Simulation summary

| crystal | space group | method | result |
|---|---|---|---|
| Ta$_6$CoAs$_2$ | P-62m | r2SCAN meta-GGA | imaginary part of the interband dielectric function at 3 eV 17; imaginary part of the interband dielectric function at 5 eV 13 |
| CaCrOsP$_2$ | I-4m2 | r2SCAN meta-GGA | Cr spin moment magnitude (with SOC) 2.48 Bohr magnetons; total spin moment (SOC included) 2.69 μB per formula unit |
| La$_2$Cu$_2$O$_5$ | P4$_2$/m | r2SCAN meta-GGA | m$_h$ (∥ ab) 20 mₑ; m$_h$* (∥ c) 12 mₑ |
| Y11In9Ga4 | Cmmm | r2SCAN meta-GGA | calculated energy gap 0.00 eV |
| YPd$_2$Sn$_4$ | Pnma | r2SCAN meta-GGA | average net Bader charge per Y atom 1.64 e; average net Bader charge per Pd atom -0.90 e; average net Bader charge per Sn atom 0.04 e |
| CdMnCl$_4$ | R-3m | r2SCAN+U+rVV10 | E_above_hull 4 meV/atom; crystallographic density D$_x$ 3.60 g cm⁻³ |
| MnSbS$_2$ | R-3m | r2SCAN meta-GGA | imaginary part of the interband dielectric function at 3 eV 8.6; imaginary part of the interband dielectric function at 5 eV 5.2 |
| BeP$_2$ | C2/c | r2SCAN shifted to the HSE06 gap | calculated optical absorption onset relative to E$_g$ 0.64 eV; direct absorption onset at α = 10 μm⁻¹ 3.28 eV; direct optical absorption coefficient α at λ = 589 nm 0.75 per μm; ideal PCE at 0.5 μm absorber thickness (direct transitions only) 14.7 % |
| La$_3$O$_4$Te | P4/mmm | r2SCAN meta-GGA | calculated energy gap 0.00 eV |
| Ti3P-type Nb$_3$Si | P4$_2$/n | r2SCAN meta-GGA | worst-axis resistivity scaling figure of merit ρ$_0$ × λ 29.6 ×10⁻¹⁶ Ω m² |
| Sc$_2$Se$_3$ | P-1 | r2SCAN meta-GGA | formation energy per atom -1.96 eV/atom |
| Li2UHf2S6 | C2/m | r2SCAN meta-GGA | density of states at the Fermi level with spin-orbit coupling 0.33 per eV per atom |
| C$_2$H$_{12}$Fe$_2$N$_2$O$_{10}$P$_2$ | P2$_1$/c | r2SCAN+U+rVV10 | DOS effective mass m$_d$* of the conduction band 26 mₑ; effective density of states in the conduction band at 300 K 3.4e+21 per cm³; energy distance to the next-lowest conduction band with the same spin orientation 0.00 eV; hole eff. mass 8.7 mₑ; in-plane hole mass 6.7 mₑ; valence band DOS mass 7.5 mₑ |
| Ba$_4$CoNbO$_8$ | Cmmm | r2SCAN+U shifted to the HSE06 gap | n$_a$(589 nm) 2.10; n (E ∥ b, λ = 589 nm) 2.25; refractive index along the c axis at 589 nm 2.10 |
| Nb3W2Mo | Cmmm | r2SCAN meta-GGA | Nb 4d partial density of states at the Fermi level per eV per Nb atom 0.38; W 5d partial density of states at the Fermi level per eV per W atom 0.50; Mo 4d partial density of states at the Fermi level per eV per Mo atom 0.48 |
| Ba$_6$Pt$_2$NBr$_3$ | C2/m | r2SCAN+rVV10 | imaginary part of the interband dielectric function at 3 eV 2.6; imaginary part of the interband dielectric function at 5 eV 5.4 |